Computed values

1. W-for-Al substitution at the Σ5 (310)[001] symmetric tilt grain boundary in NiAl of CsCl type, most open Al substitutional site, solute coverage 1/0.78 nm⁻²: DFT (r2SCAN) (remark: not checked against measurements) segregation energy E_seg (zero: solute substituting in bulk NiAl, negative: bound) -0.33 eV